Calculated properties

SeZn (uniaxial [001] strain of -1.5%) was studied in SOGGA, where its strain energy per atom equals 0.797 meV per atom and its stress along the uniaxial loading direction (positive for tension) equals -0.706 GPa.

Within MACE-MPA-0 (machine-learned potential), Pd3Ag [Pm-3m] is found to have an E_f of -0.03 eV per atom.

Pt7Pd [Fm-3m] was studied in DFT (PBEsol), where its E_f equals -0.02 eV per atom.

Within optB88-vdW, Hf2PSe2 [R-3m, rhombohedral] (remark: without LO-TO splitting) is found to have a highest optical phonon frequency at Γ of 364 cm-1.